First-principles data

Calculations on Mo₄Ru₅Al (P4/mmm, #123) (+0.75% shear strain between [100] and [001]) with r²SCAN yield a density of states within about 0.2 eV of the Fermi energy of 0.922 states/eV per atom, a ΔE vs. the undeformed cell of 0.373 meV atom⁻¹ and a shearing stress of 1.125 GPa.
Calculations on Hf₂NbMo₃ (R3̄m, #166) (-2% biaxial strain in the (0001) plane) with HSE yield a density of states within about 0.2 eV of the Fermi energy of 0.442 states/eV per atom, a ΔE vs. the undeformed cell of 16.46 meV atom⁻¹ and an avg. in-plane stress (+ = tension) of -7.461 GPa.
Calculations on Sc₂MnAgC (P4/mmm, #123) with LDA (remark: not the ground state) yield a density of states within about 0.2 eV of the Fermi energy of 0.826 states/eV per atom, a highest spin magnetic moment among all atomic sites of 0.000 Bohr magnetons and a spin polarization near the Fermi level of -37.33 %.
Calculations on WP (I4₁/amd, #141) with BEEF-vdW yield a density of states within about 0.2 eV of the Fermi energy of 0.564 states/eV per atom.
With WC, we obtain for Ti₄WCu₃ (P4/mmm, #123) (-4.5% biaxial strain in the (100) plane) a density of states within about 0.2 eV of the Fermi energy of 1.193 states/eV per atom, a spin polarization near the Fermi level of 6.58 % and a highest spin magnetic moment among all atomic sites of 0.504 Bohr magnetons.
With GGA-PBEsol, we obtain for TiCrP (P6̄2m, #189) (+2.4% biaxial strain in the (0001) plane) a density of states within about 0.2 eV of the Fermi energy of 0.506 states/eV per atom, a ΔE vs. the undeformed cell of 18.39 meV atom⁻¹ and an avg. in-plane stress (+ = tension) of 9.747 GPa.
Calculations on Cu3Co4Ag (Cm) (on the lattice of Ir3Co4Ag) with GGA-PBEsol yield a density of states within about 0.2 eV of the Fermi energy of 0.803 states/eV per atom, a spin polarization near the Fermi level of -55.79 % and a highest spin magnetic moment among all atomic sites of 1.752 Bohr magnetons.
Calculations on LaSn (Pm3̄m, #221) with WC yield a density of states within about 0.2 eV of the Fermi energy of 1.440 states/eV per atom and a mean Fermi velocity ⟨v_F⟩ of 3.796 10⁵ m/s.
Calculations on NaIn₂LaP₂ (P3̄m1, #164) with r²SCAN yield a density of states within about 0.2 eV of the Fermi energy of 0.608 states/eV per atom.
With rev-vdW-DF2, we obtain for alpha-Bi (+2% biaxial strain in the (10-10) plane) a density of states within about 0.2 eV of the Fermi energy of 0.131 states/eV per atom.
Calculations on TiFe₃In₂ (P4/mmm, #123) with r²SCAN (remark: doubtful) yield a density of states within about 0.2 eV of the Fermi energy of 0.504 states/eV per atom, a spin polarization near the Fermi level of -50.80 % and a highest spin magnetic moment among all atomic sites of 2.911 Bohr magnetons.
With WC, we obtain for LiCu₃ (Pm3̄m, #221) a density of states within about 0.2 eV of the Fermi energy of 0.309 states/eV per atom, a mean Fermi velocity ⟨v_F⟩ of 7.789 10⁵ m/s, a Hill shear modulus of 44.68 GPa, an E_Hill of 118.6 GPa, a stiffness matrix element C11 of 140.6 GPa and a stiffness matrix element C12 of 100.9 GPa.
Calculations on HBr (Fm3̄m, #225) with MS2 yield a density of states within about 0.2 eV of the Fermi energy of 0.415 states/eV per atom and a mean Fermi velocity ⟨v_F⟩ of 3.770 10⁵ m/s.
With HSE, we obtain for LaY₃Ag₂ (P4/mmm, #123) (+2.4% uniaxial strain along [110]) a density of states within about 0.2 eV of the Fermi energy of 0.918 states/eV per atom, a ΔE vs. the undeformed cell of 2.858 meV atom⁻¹ and an applied uniaxial stress (σ > 0 for tension) of 1.454 GPa.
Calculations on YScAu₂Cd₂ (P4/mmm, #123) (-1.5% biaxial strain in the (110) plane) with LDA yield a density of states within about 0.2 eV of the Fermi energy of 0.482 states/eV per atom.
Calculations on InYZn (P6̄2m, #189) with HSE yield a density of states within about 0.2 eV of the Fermi energy of 0.254 states/eV per atom.
Calculations on V3Zn2 (I4/mmm) (+1.5% uniaxial strain along [110]) with r²SCAN yield a density of states within about 0.2 eV of the Fermi energy of 0.639 states/eV per atom, a ΔE vs. the undeformed cell of -0.227 meV atom⁻¹ and an applied uniaxial stress (σ > 0 for tension) of -0.588 GPa.
With rMS-RPBEl, we obtain for Hf2TaS5Te (P3m1) (+1.6% biaxial strain in the (0001) plane) a density of states within about 0.2 eV of the Fermi energy of 0.372 states/eV per atom.
With GAM, we obtain for NiSiP₂ (P4̄m2, #115) (-0.5% biaxial strain in the (001) plane) a density of states within about 0.2 eV of the Fermi energy of 0.403 states/eV per atom, a mean Fermi velocity ⟨v_F⟩ of 4.674 10⁵ m/s, a ΔE vs. the undeformed cell of 0.381 meV atom⁻¹ and an avg. in-plane stress (+ = tension) of -0.729 GPa.
Calculations on B2 CuZr with LDA yield a density of states within about 0.2 eV of the Fermi energy of 1.377 states/eV per atom and a mean Fermi velocity ⟨v_F⟩ of 3.012 10⁵ m/s.
With HSE, we obtain for Mg4IrAuIn2 (P-6m2) a density of states within about 0.2 eV of the Fermi energy of 0.299 states/eV per atom, a Hill shear modulus of 33.73 GPa, an E_Hill of 88.89 GPa, a stiffness matrix element C11 of 148.4 GPa, a stiffness matrix element C12 of 87.73 GPa and a stiffness matrix element C13 of 34.20 GPa.
Calculations on WNbSi₃C₅ (P3m1, #156) with GAM yield a density of states within about 0.2 eV of the Fermi energy of 0.321 states/eV per atom.
With WC, we obtain for Sr2In6Si (P-3m1) a density of states within about 0.2 eV of the Fermi energy of 0.472 states/eV per atom.
Calculations on IrCu (I4₁/amd, #141) with HISS yield a density of states within about 0.2 eV of the Fermi energy of 0.413 states/eV per atom and a mean Fermi velocity ⟨v_F⟩ of 4.220 10⁵ m/s.
With GGA-PBEsol, we obtain for Hf₃IrAu₂Al₃ (P6̄2m, #189) (at 4 GPa) a density of states within about 0.2 eV of the Fermi energy of 0.478 states/eV per atom.
Calculations on AuAgZn2 (Fm-3m) with GGA-PBEsol yield a density of states within about 0.2 eV of the Fermi energy of 0.237 states/eV per atom, a mean Fermi velocity ⟨v_F⟩ of 14.29 10⁵ m/s, a Hill shear modulus of 26.02 GPa, an E_Hill of 73.13 GPa, a stiffness matrix element C11 of 135.7 GPa and a stiffness matrix element C12 of 125.1 GPa.
With GGA-PBEsol, we obtain for CrMn2Al5 (I4/mmm) a density of states within about 0.2 eV of the Fermi energy of 0.549 states/eV per atom, a spin polarization near the Fermi level of -6.23 % and a highest spin magnetic moment among all atomic sites of 2.094 Bohr magnetons.
With r²SCAN, we obtain for Nb4V2Mo3 (P-3m1) (-1% biaxial strain in the (0001) plane) a density of states within about 0.2 eV of the Fermi energy of 1.047 states/eV per atom and an avg. in-plane stress (+ = tension) of -1.693 GPa.
With r²SCAN, we obtain for Y₃PdZn₂ (P4/mmm, #123) (+1.2% uniaxial strain along [001]) a density of states within about 0.2 eV of the Fermi energy of 0.640 states/eV per atom, a ΔE vs. the undeformed cell of 0.692 meV atom⁻¹ and an applied uniaxial stress (σ > 0 for tension) of 0.928 GPa.
With HSE, we obtain for ZrCuGe2 (P4/nmm) a density of states within about 0.2 eV of the Fermi energy of 0.279 states/eV per atom.
Calculations on TiTe₂ (P6₃mc, #186) with LDA+SOC yield a density of states within about 0.2 eV of the Fermi energy of 0.553 states/eV per atom.
With r²SCAN+D3(BJ), we obtain for TaTi2S2Se4 (Cm) (on the lattice of TaSn2S2Se4) a density of states within about 0.2 eV of the Fermi energy of 0.458 states/eV per atom, a spin polarization near the Fermi level of 97.42 % and a highest spin magnetic moment among all atomic sites of 0.421 Bohr magnetons.